Calculated properties

[r2SCAN] cassiterite (SnO₂), nitrogen replacing oxygen, defect charge -1, point group C2v: interatomic distance d_N–Sn from the defect N, averaged over 3 adjacent Sn atoms = 2.009 angstrom, net integrated spin magnetization = 0 μB
[harmonic transition-state theory on optB88-vdW//rev-vdW-DF2] reaction Ru(acac)3* + H* → Ru(acac)2* + Hacac* on Al-terminated RuAl(100) precovered with 11.2 H per nm², 1.61 nm² cell, Hacac: acetylacetone (enol), acac: acetylacetonate (remark: the same calculation in rev-vdW-DF2 missed its lab check on clean surfaces' barriers; the barrier may be far too high, as the path may not begin at the reactant's lowest pose; a lower path, on which other bonds change too, may exist; only an estimate, as no saddle converged; may be too fast, as any rise to the separated fragments isn't counted): log10 of the forward rate constant in s⁻¹ at 200 °C, per site at unit coverages = -15.1, log10 of the forward rate constant in s⁻¹ at 300 °C, per site at unit coverages = -10.2, log10 of the forward rate constant in s⁻¹ at 400 °C, per site at unit coverages = -6.7